[LDA (VWN)] rhombohedral HfSiC2 [R3m, No. 160] (remark: doubtful): directionally averaged hole effective mass (harmonic mean) = 1.183 m₀
[HSE06 hybrid DFT] Mg2SSe [Ima2]: computed band gap Eg = 3.8 eV
[MACE-MPA-0 (machine-learned potential)] tetragonal NbZr3O8 [I4/mmm, No. 139] (remark: without LO-TO splitting): top zone-centre optical mode = 632 1/cm
[DFT (PBE)] tetragonal AlB2P2As [I-4m2, No. 119] (remark: doubtful): average electron effective mass = 0.36 m₀
[DFT (PBE)] AsSbSeTe2, two-dimensional structure: unit-cell edge length a = 4.106 Å, lattice constant b = 7.126 Å, avg. NN distance rNN = 2.849 Å, thickness d from the bottommost to the topmost atom = 6.923 Å
[DFT (PBE)] monoclinic ordered NbAs0.25P0.75 [Cm, No. 8]: unit-cell edge length a = 11.98 Å, lattice constant b = 3.361 Å, c = 6.789 Å, calculated density = 6.834 g/cc, avg. NN distance rNN = 2.551 Å, interaxial angle β in the conventional cell = 106.4 °
[rVV10] orthorhombic Pb2SbNbO6 [Pmm2, No. 25]: formation enthalpy = -1.8 eV/atom
[r2SCAN meta-GGA] Ta3Ti3C4 [P3m1]: magnetic moment per atom = 0.2 μB per atom
[HSE06@PBE] Cs2AgSbCl6 double perovskite, biaxially strained by +2% in the (110) plane, cell otherwise fixed: computed Eg^dir = 3.299 eV
[DFT (PBE)] In [Pm-3m]: DOS near EF (about ±0.2 eV) = 0.562 states/eV per atom, average electron speed at the Fermi level = 12.97 10⁵ m/s, C11 = 79.45 GPa, C12 = 10.30 GPa, C44 = -5.77 GPa
[DFT (PBEsol)] orthorhombic Nb2WMoSi8 [Cmm2, No. 35]: DOS near EF (about ±0.4 eV) = 0.272 states/eV per atom
[SevenNet-l3i5 (machine-learned potential)] hexagonal ZnSc2PbO6 [P-6m2, No. 187]: atomic volume = 13 Å3/atom
[DFT (PBEsol)] orthorhombic Sc2YAlN4 [Pmmm, No. 47], P = 5 GPa (remark: doubtful: the gap is so narrow that the bands may be crossed or inverted): computed Eg^dir = 0.180 eV
[DFT (PBE)] rhombohedral InGa2AlO6 [R3, No. 146]: directionally averaged hole effective mass (harmonic mean) = 1.778 m₀
[DFT (PBEsol)] tetragonal CoNi2Cu [I-4m2, No. 119]: formation enthalpy = 0.1 eV/atom
[HSE06 hybrid DFT] CdHgTe2 [P3m1], at 4 GPa: computed Eg^dir = 0.604 eV